{"formula": "AlGaAs (Al content 25%)/InGaP (In content 37.5%) interface, coherently strained to (001)-oriented GaAs₀.₉₃₇₅Sb₀.₀₆₂₅", "xc": "HSE06 + SOC", "conduction band offset E_c(second layer) − E_c(first layer) [eV]": 0.051, "valence band offset E_v(first layer) − E_v(second layer) [eV]": 0.268, "calculated E_g(first layer) [eV]": 1.562, "calculated E_g(second layer) [eV]": 1.881}
{"formula": "TiB₂(101̄1)/GeS(100) interface", "xc": "r²SCAN+rVV10", "remark": "this method failed a lab check: work of separation", "work of separation per unit area [J/m^2]": 1.27}
{"formula": "3C-SiC(110) contacted by InP₃", "xc": "r2SCAN", "specific interface energy γ_i [J/m^2]": 2.07}
{"formula": "Ge/ZnS₀.₃₇₅Se₀.₃₁₂₅Te₀.₃₁₂₅ interface, coherently strained to (110)-oriented GaAs", "xc": "HSE06 + SOC", "remark": "this method failed a lab check: barrier for electrons", "conduction band offset E_c(second layer) − E_c(first layer) [eV]": 0.143}
{"formula": "amorphous Si0.8La0.2O1.63N0.18 on GaN", "xc": "r²SCAN with hybrid band edges", "remark": "a learned potential made the glass; this method failed a lab check: barrier for electrons", "electron injection barrier [eV]": 2.979}
{"formula": "MgAl₂O₄(100)/Rh(100) interface", "xc": "r²SCAN+rVV10", "remark": "an idealized interface; this method failed its lab check", "static (relaxed-ion) inverse interfacial capacitance [m²/F]": 0.5, "added EOT (electronic + ionic response) [Å]": 0.2}
{"formula": "In₀.₁₂₅Al₀.₃₁₂₅Ga₀.₅₆₂₅N/InGaN (In content 18.75%) interface, coherently strained to (0001)-oriented ZnO", "xc": "HSE06 + SOC", "conduction band offset E_c(second layer) − E_c(first layer) [eV]": -0.505, "calculated E_g(first layer) [eV]": 3.187, "calculated E_g(second layer) [eV]": 2.402}
{"formula": "Ce(111)/TiSi₂(111) (C54 structure) interface", "xc": "r²SCAN+rVV10", "remark": "this method failed its lab check", "interface separation energy [J/m^2]": 2.90, "adhesion energy W_ad (capped at twice the metal's surface energy) [J/m^2]": 2.87, "contact angle (CA) [°]": 0}
{"formula": "Pt₂Si(101)/InSe(0001) [P6₃/mmc] interface", "xc": "r²SCAN+rVV10", "shortest distance across the interface [Å]": 2.52, "interface dipole [eV]": 0.61}
{"formula": "amorphous Zr₀.₇La₀.₃O₁.₈₅/monolayer MoS₂", "xc": "dielectric-dependent PBE0", "remark": "a learned potential made the glass; this method failed its lab check", "calculated electronic band gap of the insulating layer [eV]": 5.726}
{"formula": "KSbO₃/KTaO₃ interface, coherently strained to (001)-oriented SrTiO₃", "xc": "a dielectric-dependent hybrid + SOC", "remark": "this method failed a lab check: barrier for electrons", "conduction band offset E_c(second layer) − E_c(first layer) [eV]": 2.577}
{"formula": "Pt(100)/monolayer α-In₂Se₃ (tetrahedral In down) junction", "xc": "r²SCAN+rVV10", "remark": "the sheet didn't stay whole", "work per unit area to rigidly separate the interface [J/m^2]": 2.947, "monolayer–substrate separation [Å]": 2.039, "contact work function [eV]": 5.801, "change in vacuum level upon adsorption of the 2D material [eV]": -0.515}
{"formula": "amorphous Dy₀.₇Si₀.₃O₁.₆₅/4H-SiC", "xc": "r²SCAN with hybrid band edges", "remark": "a learned potential made the glass; 4f levels left out", "hole injection barrier [eV]": 2.396}
{"formula": "CaAg(010)/As₂Se₃(010) stack", "xc": "r²SCAN+rVV10 with HSE06 band edges", "remark": "this method failed a lab check: a barrier's change between two metals on one substrate", "n-type SBH [eV]": 0.98, "p-type SBH [eV]": 0.99}
{"formula": "AlInP₂(100) [zincblende (110)] on a CdSnP₂(110) substrate", "xc": "HSE06", "remark": "not checked against measurements", "valence band offset E_v(film) − E_v(substrate) [eV]": -0.33, "conduction band offset E_c(film) − E_c(substrate) [eV]": 0.65}
{"formula": "GaN(0001̄) contacted by RhPb₂", "xc": "r2SCAN", "specific interface energy γ_i [J/m^2]": 1.61}
{"formula": "vertical MoSeS/MoSe₂ heterostructure of monolayers", "xc": "r²SCAN+rVV10 with HSE06 band edges", "conduction band offset E_c(top layer) − E_c(bottom layer) [eV]": -0.497}
{"formula": "P4/mmm CoPt(101) on P6322 Ni3N(0001)", "xc": "r²SCAN+rVV10", "work of separation per unit area [J/m^2]": 4.52, "shortest distance across the interface [Å]": 2.52, "Φ(film) − Φ(substrate) [eV]": -0.14}
{"formula": "F-terminated diamond(110) contacted by RhGa", "xc": "r2SCAN", "specific interface energy γ_i [J/m^2]": -3.27}
{"formula": "BaS₃(100)/InN(0001)A interface", "xc": "r²SCAN+rVV10", "work of separation per unit area [J/m^2]": 1.36, "shortest distance across the interface [Å]": 1.61}
{"formula": "TaC(100)/monolayer WSe₂ junction", "xc": "r²SCAN+rVV10 with HSE06 band edges", "remark": "this method failed a lab check: a barrier's change between two contacts, against spectra", "n-type SBH [eV]": 0.34, "p-type SBH [eV]": 1.409}
{"formula": "Zr3Co on ZnO(000-1)", "xc": "r²SCAN with HSE06 band edges", "remark": "this method failed its lab check", "n-type SBH [eV]": -0.07, "p-type SBH [eV]": 2.57}
{"formula": "I4/mcm TiSb2(101) on P-3m1 Ag2BaS2(10-11)", "xc": "r²SCAN+rVV10", "shortest distance across the interface [Å]": 2.39, "interface dipole [eV]": 1.21}
{"formula": "antimony replacing silicon at the interface between Ti₅Si₃(101̄1) and Si(001)", "case": "1.69×10¹⁴ atoms/cm²", "xc": "HSE06", "remark": "an idealized interface; the same calculation in r2SCAN failed its lab check", "ΔSBH for electrons (doped − undoped) [eV]": -0.04}
{"formula": "crystalline Zr₃NbC₄/amorphous ZrO₂ interface, interfacial oxygen 7 nm⁻²", "xc": "r²SCAN with HSE06 band edges", "remark": "a learned potential made the glass; doubtful", "p-type SBH [eV]": 4.075}
{"formula": "Nb6C5 on diamond(110)", "xc": "r2SCAN", "specific interface energy γ_i [J/m^2]": 5.08}
{"formula": "ferroelectric orthorhombic ZrO₂(110)/Pt(111) interface", "xc": "r²SCAN+rVV10", "remark": "an idealized interface; this method failed its lab check", "frozen-ion inverse interfacial capacitance [m²/F]": -0.2, "clamped-ion EOT penalty [Å]": -0.1}
{"formula": "TiO(201̄)/cubic CsPbBr₃(100) interface", "xc": "r²SCAN+rVV10", "shortest distance across the interface [Å]": 2.53, "interface dipole [eV]": -1.39}
{"formula": "InGaP₂(001) [zincblende (100)] on a MgGeP₂(001) substrate", "xc": "r²SCAN+rVV10 with HSE06 band edges", "remark": "not checked against measurements", "valence band offset E_v(film) − E_v(substrate) [eV]": 0.30, "conduction band offset E_c(film) − E_c(substrate) [eV]": 0.00}
{"formula": "amorphous Al0.5Ca0.5O0.76N0.33 on 4H-SiC", "xc": "r²SCAN with hybrid band edges", "remark": "a learned potential made the glass; this method failed a lab check: barrier for electrons", "electron injection barrier [eV]": 0.029}
{"formula": "Rh(110)/BAs(110) stack", "xc": "r²SCAN+rVV10 with HSE06 band edges", "remark": "this method failed a lab check: a barrier's change between two metals on one substrate", "n-type SBH [eV]": 1.46, "p-type SBH [eV]": 0.30}
{"formula": "O-terminated diamond(110) contacted by ScIn₃", "xc": "r2SCAN", "specific interface energy γ_i [J/m^2]": -0.64}